Computed values

Q: What does r2SCAN+rVV10 give for CuHg2GaS4 (space group I-4, tetragonal)?
A: The shear modulus is 23 GPa and the Young's modulus is 62 GPa.

Task: estimate the r2SCAN+rVV10 result for Pr4OsAg (space group F-43m, cubic).
Answer: shear modulus 17 GPa and Young's modulus 47 GPa

Q: What does DFT-r2SCAN give for Zr5Hg4 (space group P6_3/mcm, hexagonal)?
A: The shear modulus is 46 GPa and the Young's modulus is 120 GPa.

Q: What does DFT-r2SCAN give for VAl2 (space group I4_1/amd, tetragonal)?
A: The shear modulus is 90 GPa and the Young's modulus is 220 GPa.

Q: What does DFT-r2SCAN give for Ni7Si (space group Fm-3m, cubic)?
A: The shear modulus is 104 GPa and the Young's modulus is 271 GPa.

Q: What does r2SCAN+rVV10 give for Ca3SnSe4 (space group Pmmm, orthorhombic)?
A: The shear modulus is 34 GPa and the Young's modulus is 83 GPa.

Task: estimate the r2SCAN+U result for Cr8HfMo7F48 (space group R-3, rhombohedral).
Answer: shear modulus 28 GPa and Young's modulus 64 GPa

Task: estimate the DFT-r2SCAN result for Pt2Cu13 (space group P-1, triclinic).
Answer: shear modulus 54 GPa and Young's modulus 147 GPa

Task: estimate the r2SCAN+rVV10 result for LaAuIn (space group P-62m, hexagonal).
Answer: shear modulus 37 GPa and Young's modulus 97 GPa

Task: estimate the DFT-r2SCAN result for NbGe (space group Pnma, orthorhombic).
Answer: shear modulus 46 GPa and Young's modulus 125 GPa

Task: estimate the DFT-r2SCAN result for GdHg5 (space group P-62m).
Answer: shear modulus 10 GPa and Young's modulus 27 GPa

Task: estimate the DFT-r2SCAN result for ScPd6Sn (space group Fm-3m).
Answer: shear modulus 63 GPa and Young's modulus 168 GPa

Q: What does r2SCAN+rVV10 give for InSbS2 (space group P2_1/m, monoclinic)?
A: The shear modulus is 17 GPa and the Young's modulus is 46 GPa.

Q: What does DFT-r2SCAN give for Er2Cu3Si (space group Pmm2, orthorhombic)?
A: The shear modulus is 43 GPa and the Young's modulus is 113 GPa.

Task: estimate the r2SCAN+rVV10 result for potassium metatitanate (K2TiO3) (space group Cmcm, orthorhombic).
Answer: shear modulus 30 GPa and Young's modulus 77 GPa

Q: What does DFT-r2SCAN give for Nb5Si2As (space group I4/mcm, tetragonal)?
A: The shear modulus is 121 GPa and the Young's modulus is 303 GPa.